Calculated properties

Calculations on MgPt4PdSb in P4/mmm (+0.75% biaxial strain in the (001) plane) with r2SCAN meta-GGA yield a density of states within about 0.2 eV of the Fermi level of 0.361 states/eV per atom, an energy relative to the unstrained cell of 1.304 meV/atom and a mean in-plane stress, positive in tension of 1.648 GPa.

Calculations on Ni2CoPb in F-43m with DFT (PBEsol) (remark: doubtful) yield a density of states within about 0.2 eV of the Fermi level of 1.552 states/eV per atom and a largest spin moment on one atom of 0.788 μB.

Calculations on CuBa₂O₃ in Immm, #71 ((001) plane strained biaxially by -2.4%) with r2SCAN meta-GGA yield a density of states within about 0.2 eV of the Fermi level of 0.117 states/eV per atom and a mean in-plane stress, positive in tension of -4.252 GPa.

With DFT (PBEsol), we obtain for PdFe₂Cr in Fm3̄m, #225 (remark: not the ground state; doubtful) a density of states within about 0.2 eV of the Fermi level of 1.985 states/eV per atom, a mean Fermi velocity of 1.739 10⁵ m/s, a spin polarisation near the Fermi level of -30.31 %, an elastic constant C11 of 21.47 GPa, an elastic constant C12 of 190.3 GPa and an elastic constant C44 of 59.62 GPa.